1. Rb2Sn2Te3 (space group I213): DFT-PBE density 3.62 g/cm³, ΔE vs. competing phases 66 meV per atom, E_coh 2.74 eV per atom
2. Na5Bi4Te (space group Pmmm, No. 47): optB86b-vdW formation energy from the elements -0.4 eV per atom
3. Cs2PtO (space group P-3m1): DFT-HSE06 mean atomic volume 28 Å³/atom
4. Yb2TlPb2 (space group Cmmm, No. 65): PBEsol, at 300 K with vibrations vibrationally corrected PBEsol equilibrium volume at 300 K 27.68 Å³/atom
5. VSbO5 (space group P21/m): r2SCAN+rVV10 mean atomic volume 12 Å³/atom
6. LiRuCuSi (space group F-43m): DFT-PBEsol mean atomic volume 11 Å³/atom
7. BaAuO2 (space group P4/mmm, No. 123): r2SCAN+rVV10, for the best-conducting or the mean polarisation interband onset energy (interband ε₂ = 1, best-conducting or average polarisation) 2.22 eV, E_pl of the lowest plasmon mode (best-conducting or average polarization) 2.13 eV
8. NaCaVO4 (space group Cmcm, No. 63): DFT-PBEsol ε_∞ 3.37, min ω_opt(Γ) 62 1/cm, frequency of the highest optical mode at the Γ point (LO–TO splitting included) 945 1/cm, 1/ε_∞ − 1/ε_0 0.222
9. BaMg2Ag2 (space group I4/mmm, No. 139): DFT-r2SCAN formation energy from the elements -0.2 eV per atom
10. BiAlTeO6 (space group P6_322, No. 182): a calculation of effective masses (r2SCAN on HSE06's structure, without spin-orbit coupling) splitting between the spin-up and spin-down valence band maxima 0.00 eV
11. CaLaInBr6 (space group P-6, No. 174): DFT-r2SCAN low-frequency dielectric constant 22
12. SrSiP2 (space group I-42d, No. 122): DD-RSH-CAM with spin-orbit coupling calculated lowest direct band-to-band transition energy minus band gap in DD-RSH-CAM 0.00 eV